Simulation summary

* W dopant on the Hf site at the 180° (010) domain wall in orthorhombic Pca2_1 Hf0.5Zr0.5O2, with the tetragonal pattern reversed and the polar layers in register, which is locally Pbca, cations ordered in planes that alternate along c, charge +2, defect at (0, 0, 0) of the non-polar parent's cell, one defect per 53 Å² of wall: r2SCAN+rVV10 minimum W bond length at the lowest-energy domain-wall site 1.83 Å, QTAIM (Bader) net charge of W at its lowest-energy position at the domain wall 3.15 e, shortest tungsten bond in the energetically preferred domain 1.83 Å, net Bader charge of W in the lower-energy domain 3.15 e